r2SCAN run on AlAuTa2 [Pmmm, no. 47] finished: interband ε2 (0.5 eV) = 62, interband ε2 (0.75 eV) = 53, interband ε2 (1 eV) = 38, interband ε2 (1.25 eV) = 28, interband ε2 (1.5 eV) = 26, interband ε2 (2 eV) = 20
r2SCAN run on Zn4YCa [Immm, no. 71] finished: interband ε2 (0.5 eV) = 87, interband ε2 (0.75 eV) = 77, interband ε2 (1 eV) = 36, interband ε2 (1.25 eV) = 21, interband ε2 (1.5 eV) = 15, interband ε2 (2 eV) = 7.9
r2SCAN run on Ni3YSi2 [P63/mmc, no. 194] finished: interband ε2 (3 eV) = 8.6, interband ε2 (5 eV) = 7.5
r2SCAN run on In2ZnPd3 [P4/mmm, no. 123] finished: interband ε2 (0.5 eV) = 49, interband ε2 (0.75 eV) = 26, interband ε2 (1 eV) = 12, interband ε2 (1.25 eV) = 5.0, interband ε2 (1.5 eV) = 2.9, interband ε2 (2 eV) = 3.2
r2SCAN run on Ti6GeSb2 [P-62m] finished: interband ε2 (0.5 eV) = 50, interband ε2 (0.75 eV) = 49, interband ε2 (1 eV) = 41, interband ε2 (1.25 eV) = 40, interband ε2 (1.5 eV) = 35, interband ε2 (2 eV) = 14
r2SCAN run on RuNiSi2 [P21, no. 4] finished: interband ε2 (3 eV) = 16, interband ε2 (5 eV) = 13
r²SCAN+rVV10 run on SrSb [P-62m, no. 189] finished: interband ε2 (0.5 eV) = 0.00, interband ε2 (0.75 eV) = 0.00, interband ε2 (1 eV) = 0.03, interband ε2 (1.25 eV) = 0.45, interband ε2 (1.5 eV) = 12, interband ε2 (2 eV) = 14
r2SCAN run on YIrAl4 [Pmma] finished: interband ε2 (0.5 eV) = 17, interband ε2 (0.75 eV) = 20, interband ε2 (1 eV) = 23, interband ε2 (1.25 eV) = 26, interband ε2 (1.5 eV) = 33, interband ε2 (2 eV) = 32